Computed values

formula; system; theory; remark; result
reaction Ru(cymene)(chd)* → Ru(cyclo[CH2CHCHCHCHCH])(cymene)* + H* on Ru(10-11); chd: 1,3-cyclohexadiene, cymene: p-cymene; harmonic transition-state theory on r²SCAN+rVV10//rev-vdW-DF2; "the same calculation in rev-vdW-DF2 missed its lab check on barriers; an adsorbate's ring lies on the surface, and has nearly left its metal; a lower path, on which other bonds change too, may exist"; log10 of the backward rate constant in s⁻¹ (300 °C, per site at unit coverages) -27.7
bond-breaking step O3* → O2* + O* on oxygen-precovered rhodium (211), 7.5 O nm⁻²; periodic surface cell of 1.07 square nanometres; harmonic transition-state theory on rev-vdW-DF2; "this method missed its lab check on clean surfaces' barriers; an adsorbed state may be short-lived; the layer rearranges into a higher form than its reference, and a lower one may exist; no saddle, as the path falls straight to the products"; log10 of the backward rate constant in s⁻¹ (300 °C, per site at unit coverages) -3.1
Si2H6* + F* → SiH3SiH2* + HF* on Si-terminated tetragonal MoSi2(112) at a precoverage of 14.5 F/nm²; periodic surface cell of 1.24 square nanometres; harmonic transition-state theory on r²SCAN+rVV10//rev-vdW-DF2; "the same calculation in rev-vdW-DF2 missed its lab check on clean surfaces' barriers; the surface itself rearranges; an adsorbed state may be short-lived; the layer rearranges into a higher form than its reference, and a lower one may exist; the layer has a lower arrangement that the search missed; the barrier may be too high, as the path starts above the reactants' lowest state; may include a further rebuilding of the surface"; log10 of the backward rate constant in s⁻¹ (300 °C, per site at unit coverages) 1.9
reaction Al(C2H5)(EtCp)* → Al(EtCp)* + C2H5* on Al/Ru-terminated RuAl(110); -; harmonic transition-state theory on r²SCAN+rVV10//rev-vdW-DF2; "the same calculation in rev-vdW-DF2 missed its lab check on barriers; the slab's lower magnetic state isn't used"; log10 of the backward rate constant in s⁻¹ (300 °C, per site at unit coverages) 5.4
SiCl2* dissociation into SiCl* and Cl* on Si-terminated Mo3Si(110) with 14.8 preadsorbed F atoms per nm²; periodic surface cell of 1.35 square nanometres; harmonic transition-state theory on optB88-vdW//rev-vdW-DF2; "the same calculation in rev-vdW-DF2 missed its lab check on clean surfaces' barriers; the surface itself rearranges; the layer rearranges into a higher form than its reference, and a lower one may exist; the layer has a lower arrangement that the search missed; the barrier may be too high, as the path starts above the reactants' lowest state; counts from the reactant's rearranged layer; the top may be too high, as its layer is in a higher form than the reactant's; may include a further rebuilding of the surface; only an estimate, as no saddle converged"; log10 of the backward rate constant in s⁻¹ (300 °C, per site at unit coverages) 1.6
reaction TaCp(CO)2* → Ta(CO)2* + (Cp)* on N-terminated ε-TaN(10-11); -; harmonic transition-state theory on RPBE//rev-vdW-DF2; a much lower path may exist; log10 of the backward rate constant in s⁻¹ (300 °C, per site at unit coverages) 8.7
Si2H6* dissociation to SiH3SiH2* + H* on the (10-12) face of Si-terminated NbSi2 carrying 3.9 N(CH3)2 per nm²; periodic surface cell of 1.53 square nanometres; harmonic transition-state theory on RPBE//rev-vdW-DF2; "the surface itself rearranges; the layer rearranges into a higher form than its reference, and a lower one may exist; an adsorbed state may be short-lived"; log10 of the backward rate constant in s⁻¹ (300 °C, per site at unit coverages) 6.4
the reaction Al(CH3CH(CH2)CH3)2(EtCp)* → Al(CH3CH(CH2)CH3)2* + (EtCp)* on Al-terminated Ni2Al3(10-11); -; harmonic transition-state theory on r²SCAN+rVV10//rev-vdW-DF2; the same calculation in rev-vdW-DF2 missed its lab check on barriers; "log10 of the backward rate constant in s⁻¹ (300 °C, per site at unit coverages) 4.3; log10 of the reaction probability per collision from the gas (300 °C) 0.0"
CNH2* → NH2* + C* on θ-CuAl2(101) (Al/Cu termination); -; harmonic transition-state theory on optB88-vdW//rev-vdW-DF2; "the same calculation in rev-vdW-DF2 missed its lab check on barriers; the surface itself rearranges"; log10 of the backward rate constant in s⁻¹ (300 °C, per site at unit coverages) 0.2
SiH3(ads) → SiH2(ads) + H(ads) on Si-terminated IrSi(011), axes b < a < c, at an Si precoverage of 15.3 nm⁻²; periodic surface cell of 1.57 square nanometres; harmonic transition-state theory on RPBE//rev-vdW-DF2; "the surface itself rearranges; the layer is metastable"; log10 of the backward rate constant in s⁻¹ (300 °C, per site at unit coverages) 1.7
the reaction Si3H8* → SiH3SiH2* + SiH3* on Co/Si-terminated CoSi(100) precovered with 3.4 CO per nm²; 1.17 nm² cell; harmonic transition-state theory on optB88-vdW//rev-vdW-DF2; "the same calculation in rev-vdW-DF2 missed its lab check on clean surfaces' barriers; the barrier may be too low, as DFT didn't follow the whole path"; "log10 of the backward rate constant in s⁻¹ (300 °C, per site at unit coverages) -2.7; log10 of the reaction probability per collision from the gas (300 °C, if the layer doesn't block it) 0.0"
reaction Ti(CH3)Cp2* → Ti(CH3)(Cp)* + (Cp)* on Si/Ti-terminated C54-TiSi2(131) (axes a < b < c); -; harmonic transition-state theory on rev-vdW-DF2; this method missed its lab check on barriers; log10 of the backward rate constant in s⁻¹ (300 °C, per site at unit coverages) -2.3